According to r2SCAN+D3(BJ)-ATM+SOC, the (1 0 0) surface of BaCu₂GaS₄ in I4̄2m, tetragonal (film thickness 12.7 Å) has a WF of 5.27 eV.
According to DFT-HSE06, the (1 1 0) surface of V₂Ru₂Ga in Cmcm, orthorhombic (film thickness 8.9 Å) has a WF of 3.72 eV.
At the SG4 level, the (0 1 0) surface of AgCuNiSn in Ama2, orthorhombic (film thickness 8.9 Å) shows a WF of 4.30 eV.
According to DFT-r2SCAN, the (1 0 0) surface of BaCu₂Si in Pmmn, orthorhombic (film thickness 12.5 Å) has a WF of 2.82 eV.
According to DFT-PBEsol, a (010)-cut slab of ScAu₅ (with a thickness of about 8 Å) has a WF of 4.61 eV.
At the DFT (LDA) level, the (100) surface of BaZn3Ga in I4mm (9.0 Å film) (remark: doubtful) shows a WF of 3.60 eV.
At the DFT-PBEsol level, a (100)-cut slab of FePt₈ (slab thickness ca. 8 Å, Miller indices {110} in the underlying cubic lattice, Pd substitution at the outermost Pt positions) shows a WF of 4.80 eV.
According to DFT-HSE06, the (112̄0) surface of In₄GaTe₃Se₂ in R3̄m, rhombohedral (film thickness 8.4 Å) has a WF of 4.44 eV.